TiVGe₂Si₂ (space group F222, #22), uniaxial [100] strain of -0.8%
functional: PBE
DOS near EF (about ±0.2 eV): 0.364 states/eV per atom
strain energy Es: 0.790 meV per atom
uniaxial stress (+ tensile, − compressive): -2.213 GPa